DFT results

* WMoS3Se (P3m1): GW (G0W0 from LDA) (remark: doubtful) calculated band gap 1.2 eV
* PbSTe, 2D sheet: r2SCAN (remark: doubtful) work function 5.3 eV
* IrRuNiAl3 (P3m1): vdW-DF-cx volume 13 Å³ per atom
* InN2Sc (Pm), ε_[100] = +1.5%, uniaxial: PBEsol energy relative to the unstrained cell 2.412 meV/atom, uniaxial stress, positive in tension 4.463 GPa
* Ti2CdN2 (P4mm), at 10 GPa: r2SCAN density of states within about 0.2 eV of the Fermi level 0.405 states/eV per atom
* BrCsGeI2 (P4/mmm): PBEsol lowest optical phonon at the zone centre (negative if imaginary) -74.51 cm⁻¹
* GePdPt3Si3 (Pm), ε_[010] = -3.6%, uniaxial: PBEsol longest distance from Pt to its first shell of neighbours 3.014 Å, mean transverse strain 1.368 %
* BiHf2KO6 (Amm2): PBE+SOC calculated smallest direct gap 3.324 eV